First-principles data

DFT-PBEsol run on NiSi [Pnma, orthorhombic], Ag randomly substituted for Ni, 6% of Ni sites, equivalent to 3.1 per 100 total lattice sites finished: closest Ag···Ag contact = 2.71 angstrom, closest Ag···Ni contact = 2.62 angstrom, closest Ag···Si contact = 2.37 angstrom, closest Ni···Ni contact = 2.55 angstrom, closest Ni···Si contact = 2.17 angstrom, closest Si···Si contact = 2.47 angstrom